DFT results

At the PBEsol+D3(BJ) level, a (110) slab of O2Si (about 12 Å thick, with Se for the outermost O) shows a theoretical smallest direct gap of 2.615 eV.

At the PBE+rVV10L level, a sheet of GaAsP2Se6 (R3) (2 layers) shows an electron affinity of 4.41 eV.